Simulation summary

monoclinic In2 La2 O8 Rb3 Tl1 (C2/m, No. 12) / HSE (remark: doubtful: the cell and its end members may not have kept one structure) / formation energy referenced to the P2/m phases of Rb₂LaInO₄ and Tl₂LaInO₄ 0.460 meV atom⁻¹